formula & space group & system & method & remark & result \\
\hline
SnGe3Si2N8 & Pm & +3% biaxial strain in the (001) plane & MACE-MPA-0 (machine-learned potential) & - & atomic volume 13.0 A^3/atom \\
Fe3Co2Pd & Cmmm & - & MACE-MPA-0 (machine-learned potential) & doubtful: it relaxed to a cell whose proportions differ from the given one's by over 8% & E_form 0.01 eV atom⁻¹ \\
hexagonal Pd₆GeSi₂ & No. 189 & +3% biaxial strain parallel to (0001) & r2SCAN meta-GGA & - & atomic volume 14.6 A^3/atom \\
orthorhombic VCr₃N₄ & No. 47 & - & PET-OMat-S (machine-learned potential) & not the ground state & incompressibility 279 GPa \\
rhombohedral Mg₃ZnSe₄ & No. 166 & - & PET-OMat-S (machine-learned potential) & without LO-TO splitting & top zone-centre optical mode 320 cm^-1 \\
trigonal Hf₃S₄Se₂ & No. 164 & -1% biaxial strain parallel to (0001) & DFT-LDA & - & theoretical band gap 0.00 eV \\
orthorhombic YScGaN₃ & No. 44 & -1.5% biaxial strain parallel to (001) & DFT (PBEsol) & - & harmonic average of the effective mass of holes over crystal directions 0.460 m0; strain energy per atom 7.055 meV/atom; ⟨σ_∥⟩ (tension positive) -6.336 GPa \\
orthorhombic tridymite (SiO₂) & No. 20 & under biaxial strain of +3% in the (100) plane, other dimensions fixed & non-SCC DFTB (tight binding) & - & strain energy per atom 8.477 meV/atom; ⟨σ_∥⟩ (tension positive) 3.213 GPa \\
tetragonal Li₃PS₄ & No. 121 & ε_[110] = -1%, uniaxial & DFT (PBEsol) & - & theoretical lowest direct bandgap 2.775 eV \\
Ti2SSe3 & - & sheet & DFT-LDA & - & density of states within about 0.2 eV of the Fermi energy 0.267 states/eV per atom \\
ZrTiO4 & Cm & -0.8% uniaxial strain along [010] & GLLB-SC & doubtful & harmonic average of the effective mass of holes over crystal directions 5.331 m0 \\
rhombohedral ScInGa₂O₆ & No. 146 & -0.75% biaxial strain parallel to (0001) & HSEsol & - & theoretical band gap 4.56 eV \\